Computed values

WRuO₅ [Pmma], (100) facet, 5.8 Å film | DFT-r2SCAN | surface energy: 1.08 J/m²
HgCd₃Se₄ [Amm2] | DFT-PBEsol | shear modulus (Hill average): 14.82 GPa | Young's modulus (Hill average): 40.61 GPa | Poisson's ratio (Hill average): 0.370 | longitudinal speed of sound in a polycrystal: 3.395 km/s | transverse speed of sound in a polycrystal: 1.542 km/s | elastic Debye temperature: 169.6 K
Zr4TiC5 [I4/mmm], (110) surface, 9.2 Å film | HISS | density of states within about 0.2 eV of the Fermi level: 0.077 states/eV per atom
AgNa₅As₂ [C2/m] | DFT-r2SCAN | median energy of the optical transitions: 3.504 eV
TlAcSe₂ [R3̄m], (112̄0) facet, 4.5 Å film | sX-LDA | ionization energy: 5.10 eV
half-Heusler BiNiZr, (110) facet, 4.4 Å film | DFT-PBEsol | density of states within about 0.2 eV of the Fermi level: 1.695 states/eV per atom
RhFe₃Ti₄ [P4/mmm] | DFT-r2SCAN (remark: doubtful) | volume: 13.6 Å³ per atom
TaNb3Ga2 [Amm2] | PET-OMAD-S (machine-learned potential) | formation energy: -0.16 eV per atom
TaYGe [I4/mmm], hafnium substitutional on tantalum, 1 in 10 | r2SCAN-L (remark: doubtful: it includes the strain energy of another functional's geometry) | substitution energy: -0.21 eV
AlNiTi₂ [I4/mmm], (100) facet, 4.1 Å film | DFT-PBEsol | surface energy: 1.92 J/m²
Sn2Ge3SeTe4 [Imm2], (010) surface, 12.0 Å film | DFT-HSE06 | calculated band gap: 0.32 eV
InGa2AlAs4 [I-42m], Pb substituting for Ga, 1 in 10 | DFT-HSE06 (remark: doubtful: it includes the strain energy of another functional's geometry) | substitution energy: 1.94 eV
In₂Te [P3̄m1] | DFT-HSE06 | density of states within about 0.2 eV of the Fermi level: 0.260 states/eV per atom | mean Fermi velocity: 8.253 10⁵ m/s
Al₇NiCo₄Pt₂ [Pm] | SevenNet-l3i5 (machine-learned potential) | formation energy: -0.75 eV per atom
Mn₂WSi [Fm3̄m], (110) facet, 4.1 Å film | DFT-PBEsol | mean distance to the nearest neighbour: 2.397 Å | distance between the film's outermost nuclei: 2.156 Å | shortest distance between two atoms: 2.380 Å
Mo₇Ta [R3̄m], (101̄0) facet, 5.1 Å film | DFT-r2SCAN | surface energy: 3.17 J/m²
Ti₂Hf₃S₅Se₅ [Cm], 2D sheet, 1 layer | PET-MAD-S 1.6 (machine-learned potential) (remark: doubtful: it includes the strain energy of another functional's geometry) | formation energy: -1.54 eV per atom
Rh₄Ru [C2/m], neutral ruthenium antisite on the rhodium site, 30-atom cell | DFT-PBEsol | density of states within about 0.4 eV of the Fermi level: 1.173 states/eV per atom
BiMgO₃ [R3], lithium substitutional on magnesium (site 1 of 2), 1 in 8 | EV93 (remark: doubtful: the moment doesn't fit the electron count, so bands are partly filled on this k-mesh) | net spin moment of the cell: 0.562 μB | largest spin moment on one atom: 0.040 μB
Mo₃W₃Ta₂ [Pmm2] | DFT-r2SCAN | lattice constant a: 3.190 Å | lattice constant b: 4.505 Å | lattice constant c: 9.041 Å
BaLiBiTe3 [P21/m] | SOGGA | formation energy: -0.90 eV per atom
AgHS [Ama2], (110) facet, 10.8 Å film | DFT (LDA) (remark: doubtful: it includes the strain energy of another functional's geometry) | surface energy: 0.26 J/m²
MgSc4C2S [P-6m2] | DFT-r2SCAN | formation energy: -1.03 eV per atom
ScMnNi4 [F-43m], Li substituting for Ni, 1 in 16 | DFT-HSE06 | density of states within about 0.4 eV of the Fermi level: 0.421 states/eV per atom | spin polarisation near the Fermi level: -32.92 % | net spin moment of the cell: 22.34 μB | largest spin moment on one atom: 4.324 μB
Zn₂CdTe₃ [Imm2], (010) facet, 13.2 Å film | DFT-HSE06 | ionization energy: 5.73 eV
Ag₆Pt₅, (100)-oriented slab, about 9 Å thick ({211} on the underlying cubic axes), with Ni for the outermost Pt | HSE03 | calculated band gap: 0.00 eV
TiNbNi [Ima2], neutral Ni vacancy, 24-atom cell, from the pure elements | DFT-HSE06 (remark: doubtful: it includes the strain energy of another functional's geometry) | formation energy: 2.28 eV
PtMgLiSb [F4̄3m], (110) facet, 9.1 Å film | DFT-HSE06 | calculated band gap: 0.00 eV
Co₅V₂Ta [I4/mmm], (100) facet, 7.2 Å film | DFT-HSE06 (remark: doubtful: it includes the strain energy of another functional's geometry) | surface energy: 3.30 J/m²
Zr6Fe3Al8Ni [P-1], far pair | DFT-r2SCAN (remark: not the ground state; doubtful: two programs disagree under PBEsol) | net spin moment of the cell: 7.843 μB | largest spin moment on one atom: 2.830 μB
Al₇Ag₅Y [C2], cadmium substitutional on aluminum (next to 6 Ag, 7 Al and 1 Y), 1 in 14 | r2SCAN+SOC (remark: doubtful: it includes the strain energy of another functional's geometry) | substitution energy: 0.04 eV
RhNb [Pmma], nickel substitutional on rhodium (site 2 of 2), 1 in 12 | DFT-HSE06 (remark: doubtful: it includes the strain energy of another functional's geometry) | substitution energy: 0.96 eV